DFT results

At the PBEsol+D3(BJ) level, a (100)-oriented film of AsBa2MgSb (roughly 10 angstroms thick, using the ordered phase's crystallographic axes, outermost barium atoms replaced by calcium) shows an electron affinity of 2.5 eV.
According to mBEEF, Cd2HgS2Se (010) (Imm2) (6.3 Å slab) has an electron affinity of 4.4 eV.
According to HSE12, BeCl3Cs (110) (C2/m) (14.0 Å slab) has an electron affinity of 0.8 eV.
At the GGA-PBEsol level, a (100)-oriented film of KCuO2 (potassium cuprate(III)) (thickness ≈ 9 Å, Rb substituted for the outermost K) shows an electron affinity of 2.9 eV.
At the HSEsol level, the (100) surface of InMnF3 (Ama2) (8.1 Å film) (remark: not the ground state) shows an electron affinity of 2.5 eV.
At the LDA level, a neutral Zn-on-Sn antisite (site 2 of 4) in a sheet of MgSn4ZnO6 (36-atom cell) (remark: doubtful) shows an electron affinity of 2.6 eV.
At the HSE06 level, a (11-20)-oriented film of BiLiSn3Te5 (roughly 9 angstroms thick, using the ordered phase's crystallographic axes, outermost tin atoms replaced by lead) shows an electron affinity of 3.7 eV.
At the r2SCAN+D3(BJ) level, a sheet of InRhF6 (C2/m) (1 layer) shows an electron affinity of 5.4 eV.
At the r2SCAN+rVV10+SOC level, an ultrathin sheet of HfS4Se4Sn3 (Cm) (2L) shows an electron affinity of 5.8 eV.
According to GGA-PBEsol, the (10-11) surface of Sn2Se3 (tin sesquiselenide) (R-3c) (5.8 Å slab) has an electron affinity of 4.7 eV.
According to r²SCAN, AgInSeTe (010) (Cc) (4.4 Å slab) has an electron affinity of 3.8 eV.
According to optB88-vdW, As2Ga5PSb2 (100) (I-4m2) (8.2 Å slab) has an electron affinity of 4.3 eV.
According to LDA, an ultrathin sheet of Br6MnV2 (C2/m) (1 monolayer) (remark: not the ground state) has an electron affinity of 4.6 eV.
At the r2SCAN+D3(BJ) level, an ultrathin sheet of HfS6TiZr (Cm) (1 monolayer) shows an electron affinity of 5.6 eV.
At the LDA level, an ultrathin sheet of O2PbZn (P4mm) (1 monolayer) (remark: doubtful) shows an electron affinity of 3.5 eV.
At the r²SCAN level, AsCdGeP (010) (Cc) (8.2 Å slab) shows an electron affinity of 4.4 eV.
According to r²SCAN, AlAs3In4N2 (11-20) (R3m) (3.9 Å slab) has an electron affinity of 3.5 eV.
At the r²SCAN level, Hg5SeTe4 (010) (Cm) (6.8 Å slab) shows an electron affinity of 4.2 eV.
According to PBEsol+D3(BJ), the (001) surface of KBH4 (potassium tetrahydroborate) (P4_2/nmc) (13.0 Å slab) has an electron affinity of 0.7 eV.
At the HSE06 level, an ultrathin sheet of Br2Pb2S (Cmcm) (1 monolayer) shows an electron affinity of 3.1 eV.
At the HSE06 level, BN2Sc (11-20) (P3m1) (4.6 Å slab) shows an electron affinity of 1.5 eV.
According to HSE06+D3(BJ), an ultrathin sheet of HfS8Zr3 (P2/m) (1 monolayer) has an electron affinity of 5.1 eV.
According to r2SCAN+D3(BJ), an ultrathin sheet of Ge5S4Se8Sn has an electron affinity of 5.6 eV.
At the rev-vdW-DF2 level, the (100) surface of ZnSb2 (P21/c) (9.8 Å film) shows an electron affinity of 3.9 eV.